Calculated properties

CsLiCl2 [P4/nmm], face: (0 0 1)
functional: a search for surface states (r2SCAN)
calculated band gap narrowing due to occupied surface states: 0.01 eV